Simulation summary

We ran B3LYP on CdAl₂O₄ (cadmium aluminum oxide) [P4̄2m] and found that its calculated lowest direct bandgap is 4.393 eV, its G_Hill is 45.85 GPa, its VRH-averaged elastic modulus E is 120.9 GPa, its elastic tensor component C11 is 146.6 GPa, its elastic tensor component C12 is 107.5 GPa and its elastic tensor component C13 is 77.44 GPa.
We ran r2SCAN+rVV10 on WMo₂Se₂Te₄ [P6̄m2] (biaxially strained by -4.5% in the (0001) plane) (remark: without LO-TO splitting) and found that its highest optical phonon frequency at Γ is 309 cm⁻¹.